* Rh4VMg3 (space group P4/mmm), (110) surface plane, slab thickness = 8.6 Å: GGA-PBEsol work function 4.46 eV
* GaCu3La2Ge4 (space group P-4m2), neutral gallium-on-germanium antisite (site 3 of 3), 30 atoms/cell: GGA-PBEsol density of states within about 0.4 eV of the Fermi level 0.287 states/eV per atom
* MgZnS2 (space group I-42d), (110) surface, 5.9 Å film: HSE calculated band gap 3.91 eV
* AlGa4Ni5 (space group P4/mmm), (101) surface plane, slab thickness = 8.5 Å: DFT-LDA work function 4.57 eV